Task: estimate the r²SCAN shifted to the HSE06 gap result for LaSe2F [#12].
Answer: refractive index at 589 nm (along b) 2.55, refractive index at 589 nm (perpendicular to the bc plane) 2.76 and refractive index at 589 nm (along c) 3.30

Task: estimate the r²SCAN+rVV10 shifted to the HSE06 gap result for Bi2MnSe4 [C2/m].
Answer: refractive index at 589 nm (at 40° from a) 4.65, refractive index at 589 nm (along b) 5.15 and refractive index at 589 nm (at 13° from c) 5.22

Q: What does r²SCAN shifted to the HSE06 gap give for Ba2CaF6 [Immm]?
A: The refractive index at 589 nm (along a) is 1.50, the refractive index at 589 nm (along b) is 1.51 and the refractive index at 589 nm (along c) is 1.51.

Q: What does r²SCAN+rVV10 shifted to the HSE06 gap give for C14H10ClN3Pd [#15]?
A: The refractive index at 589 nm (at 41° from c) is 1.64, the refractive index at 589 nm (along b) is 2.27 and the refractive index at 589 nm (at 30° from a) is 2.67.

Task: estimate the r²SCAN shifted to the HSE06 gap result for CsC2N7O6 [#2].
Answer: refractive index at 589 nm (at 46° from c) 1.65, refractive index at 589 nm (at 24° from b) 1.69 and refractive index at 589 nm (at 47° from a) 1.80

Task: estimate the r²SCAN shifted to the HSE06 gap+SOC result for zinc beryllium iodide (ZnBeI4) [#23].
Answer: refractive index at 589 nm (along a) 2.13, refractive index at 589 nm (along b) 2.03 and refractive index at 589 nm (along c) 2.04

Q: What does r²SCAN+rVV10 shifted to the HSE06 gap give for C3H4N2S [Pbca]?
A: The refractive index at 589 nm (along a) is 1.86, the refractive index at 589 nm (along b) is 1.91 and the refractive index at 589 nm (along c) is 1.95.

Q: What does r²SCAN+rVV10 shifted to the HSE06 gap give for cobalt platinum oxide (CoPt3O8) [#166]?
A: The refractive index at 589 nm (across c) is 4.36 and the refractive index at 589 nm (along c) is 2.36.